First-principles data

* surface reaction CCN_ads → CN_ads + C$_{ads}$ at the Al-terminated (110) surface of Al$_3$Ta: optB88-vdW//rev-vdW-DF2 (remark: not checked against measurements) reaction energy at infinite separation of the adsorbed species 1.24 eV
* loss of one H atom from adsorbed CH$_2$C to the surface, forming CHC* and H*, on Si-terminated MoSi$_2$(112) in the tetragonal phase: rev-vdW-DF2 (remark: not checked against measurements; the surface itself rearranges) reaction energy at infinite separation of the adsorbed species -0.09 eV
* bare Ru(0001), reaction Ru(tmm)(CO)3 → Ru(tmm)(CO)2* + CO* (Ru(tmm)(CO)3 = tricarbonyl(trimethylenemethane)ruthenium) at a full inhibitor layer of bis(dimethylamino)dimethylsilane (bound by SiMe2(NMe2)2 → SiC6H17N2* + ½ H2; 1.9 per nm²), 1.57 nm² cell: optB88-vdW//r²SCAN+rVV10 (remark: not checked against measurements; the inhibitors move aside, over an unknown barrier) reaction energy with the products still adsorbed, referenced to the separated reactants -1.81 eV
* methylated amorphous SiO2 (a model of SiOCH), with 2.8 Si-CH3 and 1.4 OH per nm², reaction O-H* + hexyne → O-(hexyne·H)* (hexyne = 3-hexyne), 1.45 nm² cell: ωB97M-V//r²SCAN+rVV10 (remark: not checked against measurements; one patch of a glass that a learned potential made; the slab may have a lower form) reaction energy with the products still adsorbed, referenced to the separated reactants -1.62 eV
* amorphous MoO$_3$ with 4.1 OH/nm² (model of the native oxide on Mo), reaction Si(nPr)(OMe)3 → Si(nPr)(OMe)2* + OMe* (Si(nPr)(OMe)3 = trimethoxy(propyl)silane), 1.46 nm² cell: rev-vdW-DF2//r²SCAN+rVV10 (remark: not checked against measurements; one patch of a glass that a learned potential made) reaction energy with the products still adsorbed, referenced to the separated reactants -1.25 eV
* the reaction CH3CH2CH2CH* → CH3CH2CH2C* + H* on Si-terminated ZrSi2(021) (axes c < a < b): RPBE//rev-vdW-DF2 (remark: not checked against measurements) reaction energy at infinite separation of the adsorbed species -0.27 eV
* W (110), bare, reaction [C6H4N3]H* + HfCp(NMe2)3 → [C6H4N3]Hf(C5H5)(NMe2)2* + HNMe2 (HfCp(NMe2)3 = (cyclopentadienyl)tris(dimethylamido)hafnium) at a full inhibitor layer of benzotriazole (bound by benzotriazole → C6H5N3*; 2.0 per nm²), 1.48 nm² cell: rev-vdW-DF2//r²SCAN+rVV10 (remark: not checked against measurements) ΔE$_r$ for non-interacting reactants going to non-interacting products -0.52 eV
* Ti(C2H4)I3* → TiI3* + C2H4* on Al-terminated γ-TiAl(110): rev-vdW-DF2 (remark: this method puts whole depositions too far uphill) reaction energy at infinite separation of the adsorbed species 0.31 eV
* bare Mo(110), etch step CH3F(g) → CH3 (on 3 Mo) + F (on 3 Mo) (CH3F breaking its C-F bond), 1.12 nm² cell: RPBE//r²SCAN+rVV10 (remark: not checked against measurements) energy of reaction, separated reactants to product -1.76 eV
* glassy Al$_2$SiO$_5$, reaction Al-O + HF → Al-F + H-O of one molecule with one Al-O bond, mean over 3 typical bonds: rev-vdW-DF2 on r²SCAN+rVV10 geometries (remark: the same calculation in r2SCAN+rVV10 missed its lab check on reaction energies; a learned potential made the glass; the search is unsure in glasses with a metal; many such bonds gave no path; at some sites the attacked bond doesn't fully break) ΔE$_r$ with respect to the isolated gas molecule and the empty glass host (exothermic if < 0) -0.01 eV
* Si$_{44}$N$_{62}$H$_{26}$ supercell representing amorphous SiN:H with 20 at% H, reaction Si-N + H2O → Si-OH + H-N of one molecule with one Si-N bond, mean over 3 typical bonds: PBE0-D3(BJ) on r²SCAN+rVV10 geometries (remark: the same calculation in r2SCAN+rVV10 missed its lab check on reaction energies; the glass is a bond-switching model; many such bonds gave no path; at some sites the attacked bond doesn't fully break; at some sites it includes a lasting rearrangement of the glass) ΔE$_r$ with respect to the isolated gas molecule and the empty glass host (exothermic if < 0) 1.18 eV
* *CH$_2$CCHC → *CHCCHC + *H over Ir(111): r²SCAN+rVV10//rev-vdW-DF2 (remark: not checked against measurements) reaction energy at infinite separation of the adsorbed species 0.11 eV
* amorphous Si3N4 with 4.3 NH2 and 4.3 NH per nm², reaction N-H* + Mo(NtBu)2(NMe2)2 → N-Mo(NtBu)2(NMe2)* + HNMe2 (Mo(NtBu)2(NMe2)2 = bis(tert-butylimido)bis(dimethylamido)molybdenum), 2.33 nm² cell: optB88-vdW//r²SCAN+rVV10 (remark: not checked against measurements; its edge-sharing tetrahedra may be unusually reactive; one patch of a glass that a learned potential made; the gaseous product is hardly bound there; the slab has a lower form) reaction energy with the products still adsorbed, referenced to the separated reactants -0.88 eV
* Cu (111), bare, reaction Hf(MeCp)2Me(OMe) → Hf(MeCp)2(OMe)* + Me* (Hf(MeCp)2Me(OMe) = methoxo(methyl)bis(methylcyclopentadienyl)hafnium) at a full inhibitor layer of acetylacetone (enol) (bound by Hacac → C5H7O2* + ½ H2; 2.7 per nm²), less one molecule per cell,, 1.48 nm² cell: optB88-vdW//r²SCAN+rVV10 (remark: not checked against measurements; the inhibitors move aside, over an unknown barrier) reaction energy with the products still adsorbed, referenced to the separated reactants -0.48 eV
* Si$_{0.5}$Ge$_{0.5}$(100)-2×1 with one H saturating the dangling bond of each dimer atom, etch step (*Ge)SiH3 → *GeH + SiH2(g) (SiH2 leaving; once the site has reacted with 2 H2), at the Si that starts bonded to H at 1.48, H at 1.48, H at 1.49 and Ge at 2.39 Å, whose 1.48 Å bond breaks, whose 2.39 Å bond breaks, 1.22 nm² cell: RPBE//r²SCAN+rVV10 (remark: r2SCAN+rVV10 missed its lab check on desorption; may include the relief of strain in an etched pit; one random arrangement of the alloy) energy of reaction to form the isolated products 2.22 eV
* surface reaction Ni(PF$_3$)$_3$_ads → Ni(PF$_3$)$_2$_ads + PF$_3$_ads at the Ni/Si-terminated (111) surface of NiSi: rev-vdW-DF2 (remark: this method puts whole depositions too far uphill) reaction energy at infinite separation of the adsorbed species -0.60 eV
* amorphous Al$_2$O$_3$ with 7.2 OH/nm², reaction O-H* + benzaldehyde → O-(benzaldehyde·H)*, 1.11 nm² cell: r²SCAN+rVV10 (remark: not checked against measurements; one patch of a glass that a learned potential made; other bonds change too; the path is probably at a poor site; the slab has a lower form) energy of the adsorbed products relative to the separated reactants, with surface annealing -0.97 eV
* amorphous HfO2 with 6.7 OH per nm², reaction BuCCH → C6H9* + H* (by C-H scission; BuCCH = 1-hexyne), 1.19 nm² cell: HSE06-D3(BJ)//r²SCAN+rVV10 (remark: not checked against measurements; one patch of a glass that a learned potential made) reaction energy with the products still adsorbed, referenced to the separated reactants -0.44 eV
* CH$_3$ loss from Si(CH$_3$)(OC(CH$_3$)(CHC(CH$_3$)(O)))* on Co(0001) to give SiOC(CH$_3$)(CHC(CH$_3$)(O))* and CH$_3$*: rev-vdW-DF2 (remark: not checked against measurements) reaction energy at infinite separation of the adsorbed species 0.68 eV
* SiH$_2$F* → SiHF* + H* on Co/Si-terminated CoSi(100): RPBE//rev-vdW-DF2 (remark: not checked against measurements) reaction energy at infinite separation of the adsorbed species 0.27 eV
* hydroxylated (-111) surface of monoclinic ZrO$_2$, with 4.5 bridging OH groups per nm², reaction O-H* + MoOCl4 → O-MoOCl3* + HCl, 1.33 nm² cell: r²SCAN+rVV10 (remark: not checked against measurements) ΔE$_r$ for non-interacting reactants going to non-interacting products -2.33 eV
* reaction cyclo[CH(Si)CHCHCHCH]* → (Cp)* + Si* on Si-terminated TaSi2(10-12): rev-vdW-DF2 (remark: not checked against measurements) reaction energy at infinite separation of the adsorbed species 0.34 eV
* CH$_3$N(CH$_3$)CH$_2$CH(ads) → N(CH$_3$)$_2$(ads) + CH$_2$CH(ads) on CoSi$_2$(111) with Si termination: RPBE//rev-vdW-DF2 (remark: not checked against measurements) reaction energy at infinite separation of the adsorbed species 0.07 eV
* hydrogenated amorphous SiCN with 39 atomic percent hydrogen (simulated as Si$_{36}$N$_{22}$C$_{28}$H$_{54}$), reaction Si-N + HF → Si-F + H-N of one molecule with one Si-N bond, at one 1.73 Å bond picked as typical, with the attacked Si bonded to 1 H and 3 N, and the leaving N to 3 Si at angles of 100° and 131° to the bond: r²SCAN+rVV10 (remark: this method missed its lab check on reaction energies; the glass is a bond-switching model; the attacked bond doesn't fully break) ΔE$_r$ with respect to the isolated gas molecule and the empty glass host (exothermic if < 0) -0.29 eV
* *CH$_2$C → *CHC + *H over Rh(211): rev-vdW-DF2 (remark: not checked against measurements) reaction energy at infinite separation of the adsorbed species -0.51 eV
* SiClI* ⟶ SiCl* + I* at the Si-terminated (011) facet of PtSi (lattice constants b < a < c): r²SCAN+rVV10//rev-vdW-DF2 (remark: not checked against measurements) reaction energy at infinite separation of the adsorbed species -0.63 eV
* Cu$_2$O(100) with 5.6 bridging OH/nm² (model of native copper oxide), reaction O-H* + AlMe2(OiPr) → O-AlMe(OiPr)* + CH4 (AlMe2(OiPr) = isopropoxodimethylaluminium), 1.43 nm² cell: HSE06-D3(BJ)//r²SCAN+rVV10 (remark: not checked against measurements) reaction energy with the products still adsorbed, referenced to the separated reactants -2.52 eV, ΔE$_r$ for non-interacting reactants going to non-interacting products -2.23 eV, overall energy change from isolated reactants to isolated products (with annealing of the surface) -2.53 eV, desorption energy E$_{des}$ of the gas-phase product 0.29 eV
* elementary step Al(CH3)3* + TiI4* → Al(CH3)3I* + TiI3* on Al-terminated Al3Ti(110): r²SCAN+rVV10//rev-vdW-DF2 (remark: this method puts whole depositions too far uphill; may include the slab's own magnetism) reaction energy at infinite separation of the adsorbed species 0.47 eV
* Si(111) with one H on each top Si atom, etch step (*Si)SiHF2 → *SiH + SiF2(g) (SiF2 leaving), 1.15 nm² cell: ωB97M-V//r²SCAN+rVV10 (remark: r2SCAN+rVV10 missed its lab check on desorption) overall reaction energy to the desorbed products 1.49 eV, desorption energy of the product molecule 0.14 eV
* Nb(110) with a terrace F density of 0.8 per nm², etch step *NbF + *F → NbF2(g) (the Nb is an adatom, and takes F from the terrace), 1.23 nm² cell: rev-vdW-DF2//r²SCAN+rVV10 (remark: not checked against measurements) ΔE to the adsorbed final state, prior to desorption -0.42 eV
* H-covered Si(001)-2×1, with one As atom in the nearest like top site that isn't bonded to the site, reaction H* + H* → H2(g) (recombinative desorption) at the two atoms of one dimer (Si-H and Si-H), no H on As, 2.36 nm² cell: RPBE//r²SCAN+rVV10 (remark: not checked against measurements) reaction energy ΔE$_r$ to the isolated products 1.84 eV, energy change of reaction up to the adsorbed products 1.86 eV, desorption energy E$_{des}$ (gaseous product) -0.02 eV
* reaction CH$_2$C(C)CH$_2$* → CH$_2$CCH$_2$* + C* on Al-terminated θ-CuAl$_2$(001): rev-vdW-DF2 (remark: not checked against measurements; the surface itself rearranges) reaction energy at infinite separation of the adsorbed species 0.61 eV